Computed values

We ran GGA-PBEsol on CuCd2InSe4 [Cm] (+1% biaxial strain in the (010) plane) and found that its lowest optical phonon at the zone centre (negative if imaginary) is 36.45 cm⁻¹.
When K2GeBr4 [C2/m, No. 12] (on the lattice of K2SnBr4) is calculated with HSE, the lowest optical phonon at the zone centre (negative if imaginary) is -85.17 cm⁻¹.
When SrAgLiSi2 [I-4m2, No. 119] is calculated with HSE, the lowest optical phonon at the zone centre (negative if imaginary) is 104.6 cm⁻¹.
When HgGa4As4S [R3m, No. 160] is calculated with GGA-PBEsol, the lowest optical phonon at the zone centre (negative if imaginary) is 27.05 cm⁻¹.
When FeNi4 [Immm, No. 71] (+1.5% biaxial strain in the (100) plane) is calculated with GGA-PBEsol, the lowest optical phonon at the zone centre (negative if imaginary) is 117.8 cm⁻¹.
When Ca3Hg2Ga [P4/mmm, No. 123] (on the lattice of Ca3Ag2Ga) is calculated with r²SCAN, the lowest optical phonon at the zone centre (negative if imaginary) is 51.00 cm⁻¹.
When Li2CdGeSe2Te2 [Fmm2, No. 42] (-1% biaxial strain in the (010) plane) is calculated with HSE, the lowest optical phonon at the zone centre (negative if imaginary) is 44.86 cm⁻¹.
We ran r²SCAN on Ag2AuIn [P4/mmm] and found that its lowest optical phonon at the zone centre (negative if imaginary) is 67.81 cm⁻¹, its resistivity from phonons at 300 K (in the basal plane) is 6.358 μΩ cm, its resistivity from phonons at 300 K (along c) is 7.218 μΩ cm, its electron-phonon coupling constant λ is 0.411 and its electrons' mean free path at 300 K is 14.78 nm.
We ran PET-OMat-S (machine-learned potential) on Ba4Cd [I4/m, No. 87] and found that its lowest optical phonon at the zone centre (negative if imaginary) is 42.59 cm⁻¹.
When Mo4STe7 [P3m1] (-1% uniaxial strain along [0001]) is calculated with rVV10, the lowest optical phonon at the zone centre (negative if imaginary) is 16.15 cm⁻¹.
When K4SeS5 [Cm, No. 8] is calculated with PET-MAD-S 1.6 (machine-learned potential), the lowest optical phonon at the zone centre (negative if imaginary) is 63.98 cm⁻¹.
When W2VSi6 [Fmmm, No. 69] is calculated with GGA-PBEsol, the lowest optical phonon at the zone centre (negative if imaginary) is 131.0 cm⁻¹, the electron-phonon coupling constant λ is 0.190 and the electrons' mean free path at 300 K is 11.68 nm.